DFT results

formula  symmetry  case  method  D(E) averaged from about 0.4 eV below to about 0.4 eV above E_F [states/eV per atom]
ScAl2  P63/mmc, hexagonal  -  DFT-LDA  0.614
YScAsSe  R3m, rhombohedral  neutral vacancy on the Sc sublattice, 28-atom supercell  mBEEF  0.423